DFT results

formula, symmetry, system, theory, remark, result
3R-MoS2, R3m, Er on Mo's site, r2SCAN+rVV10 with HSE06 band edges, the carriers may be the host's own; this method missed its lab check; 4f levels left out, (-1/-2) thermodynamic transition level above the valence band edge 0.82 eV; (-1/-2) thermodynamic transition level below the conduction band edge 0.60 eV
"C interstitial near the interface of SiO2 on the (0001) and (000-1) faces of 4H-SiC, model 3", -, "1.9 Å into the 4H-SiC from interface 1, the Si face, (0001), of 4H-SiC against SiO2, bonded to 1 C + 2 Si at charge +2, bonded to 4 Si at charge -2, Fermi level at the VBM of 4H-SiC, against graphite", DFT-r2SCAN, one site in one model; the defect moves or rebonds away from this site; its depth differs with its charge; not checked against measurements, ΔHf (q = -1) 7.21 eV; ΔHf (q = -2) 9.80 eV
ordered Mg0.5Zn0.5O, "Pmc2_1, #26", "fluorine interstitial defect (F_i), ordered compound, μi set to the pure elements", rev-vdW-DF2 with HSE06 band edges, a lower state may be missing; not checked against measurements, energy of defect formation with the Fermi level at the gap centre -0.68 eV; lowest-formation-energy charge state at midgap -1 e
AlF3, -, "recoiling F atom, α-AlF3 structure, bonded to 2 Al, 176-atom cell at 0 K, kicked about 3° off [10-10], 49° from pointing at a bonded neighbour, on a line that passes 0.3 Å from the F atom 5.0 Å ahead, one trajectory after a recoil of 29.7 eV", r2SCAN molecular dynamics, -, PKA displacement at t = 3.24 fs 0.56 Å; PKA displacement at t = 4.55 fs 0.77 Å; PKA displacement at t = 6.56 fs 1.08 Å; PKA displacement at t = 9.47 fs 1.45 Å; PKA displacement at t = 14.13 fs 1.82 Å; PKA displacement at t = 20.36 fs 2.16 Å
beta-Ga2O3, -, "vacancy–hafnium complex (v_Ga–Hf_Ga), on Ga bonded to 4 O at 1.84 Å on average and Ga bonded to 4 O at 1.84 Å on average, magnetization 2 μB per cell at charge 0 and 1 μB per cell at charge -1", HISS, it has rearranged away from the named sites; one charge is never the lowest (negative U); such values missed their lab check, "Eem^vert (e⁻ capture, initial q = 0) 1.36 eV; vertical excitation energy from the defect level to the CBM, initial charge state -1 4.24 eV"
(111)-oriented aluminum with 10.9 × 10¹⁴ fluorine atoms/cm² added to its bare surface, -, "recoil ejection of AlF from the surface, outward-normal kick to the whole AlF group incl. shared ligands, 6 Al-Al and 1 F-Al bonds to the surface, Al 4.28 Å below the highest atom, 0.83 nm² cell, 0 K, single trajectory at 4.375 eV recoil", r2SCAN molecular dynamics, -, net restoring force F acting on the recoiling AlF at 13.76 fs 2.35 eV/Å; net restoring force F acting on the recoiling AlF at 28.19 fs 2.15 eV/Å; net restoring force F acting on the recoiling AlF at 44.61 fs 2.02 eV/Å; net restoring force F acting on the recoiling AlF at 70.34 fs 1.53 eV/Å; net restoring force F acting on the recoiling AlF at 119.37 fs -0.32 eV/Å; net restoring force F acting on the recoiling AlF at 168.41 fs 0.16 eV/Å
GaP, -, "magnesium–magnesium complex (Mg_Ga–Mg_Ga), charge -1, spin 1/2, about C2v symmetry, nucleus: P with 4 Ga at 2.35 to 2.37 Å, 3.76 Å from the atom with the most spin, mean of 4 alike", DD-PBE0 on HSE06 geometries, probably depends on the cell's size, integrated spin magnetization in the atom's Voronoi volume 0.023 electrons
ordered Mg0.5Zn0.5Se, "P-4m2, #115", "tantalum at the magnesium position (Ta_Mg), chemically ordered alloy", DD-RSH-CAM, -, max. stable charge state q 3 e
GaAs, -, "copper–arsenic complex (Cu_Ga–As_Ga), energetically preferred configuration in each charge state", DD-r2SCAN, -, lowest eigenvalue of the elastic dipole tensor in charge state 0 (positive for lattice expansion) -0.8 eV; middle principal value of the elastic dipole tensor Pij at q = 0 (positive = expands the crystal) -0.8 eV; largest principal value of the elastic dipole tensor in charge state 0 (positive for lattice expansion) -0.7 eV
a free-standing (101) film of 6 cation layers cut from anatase (I41/amd) TiO2, -, "2×1 cell, bare, doped with 1 Ba for Ti and 1 O vacancy per 39 Å² cell, dopants in the second cation layer", PBEsol on r2SCAN+rVV10 geometries, the same calculation in r2SCAN+rVV10 missed its lab check, "Ba segregation energy, middle-of-film reference, negative if energetically favored -0.559 eV per Ba"
the aqueous cleavage of the Ge-N bond of GeF3-NHGe(OH)3 (a cluster model of the oxidised surface of a nitride of Ge) by water, -, "3 further explicit waters, in pure water, associative path", B3LYP-D4/C-PCM, this method missed its lab check, ΔG at 25 °C from the lower to the upper of the two points defining the ωB97M-V barrier 43.9 kJ mol⁻¹
layered hexagonal (held flat) AlN with Zn on 16.7% of the cation sites and Si on 16.7% of the cation sites, -, "clamped to the wurtzite phase's (0001) plane at 0% biaxial strain, one quasi-random Al32Zn8Si8N48 cell", HSE06 on r2SCAN+rVV10 geometries, not checked against measurements, ΔE relative to the wurtzite film 510.3 meV per formula unit